{"formula": "tetragonal Sc3ZrGa12", "sg": "P4/mmm", "case": "Nb_Sc (site 2 of 2), 1 in 6", "xc": "r²SCAN", "DOS near E_F (about ±0.4 eV) [states/eV per atom]": 0.363}
{"formula": "trigonal Ta2N", "sg": "P-31m", "case": "Ga_Ta, 16.7% Ga", "xc": "HSE", "DOS near E_F (about ±0.4 eV) [states/eV per atom]": 0.251}
{"formula": "tetragonal Nb3B2", "sg": "P4/mbm", "xc": "GGA-PBEsol", "formation energy from the elements [eV/atom]": -0.71}
{"formula": "MnIr3Al2", "sg": "P-3m1", "case": "Ga substituting for Al, 1 in 12", "xc": "PBEsol+DMFT", "largest paramagnetic-state d-shell local moment at long times [Bohr magnetons]": 3.719, "largest instantaneous d-shell magnetic moment [Bohr magnetons]": 3.859}
{"formula": "3R-CaGe2", "sg": "R-3m", "case": "(11-20) surface, 5.9 Å film", "xc": "r²SCAN", "average nearest-neighbour interatomic distance [Å]": 2.642, "geometric slab thickness excluding atomic radii [Å]": 3.926, "separation of the closest pair of atoms [Å]": 2.445}
{"formula": "triclinic Mg5Zn7Ge6O24", "sg": "P1", "xc": "GGA-PBEsol", "static relative permittivity": 7.5}
{"formula": "rhombohedral Zn4SSeTe2", "sg": "R3m", "case": "Sb_Zn (next to 3 S and 1 Te), 1 in 16", "xc": "BLYP", "remark": "doubtful: the moment doesn't fit the electron count, so bands are partly filled on this k-mesh", "M_tot per cell [Bohr magnetons]": 0.892, "largest atomic spin magnetic moment [Bohr magnetons]": 0.233}
{"formula": "NiAg2Al5", "sg": "R3m", "case": "Au substituting for Ag (next to 6 Ag and 6 Al), 1 in 8", "xc": "GGA-PBEsol", "ΔE_sub [eV]": -0.46}